Formula  Space group  Case  Theory  Result  measured
wurtzite CdSe  P63mc  (10-10) face, t_film = 3.7 Å  HSEsol  computed smallest direct gap 2.668 eV  CdSe (P63mc): band gap 1.75 eV (n-type)
BiTe  P-3m1  As substituting for Bi (site 1 of 3), 1 in 18  PBE+D3(BJ)  lattice constant a 4.397 Å; lattice constant c 23.84 Å; mean distance from the doped site to its 6 nearest neighbours 2.988 Å; change in volume per atom -1.261 %  -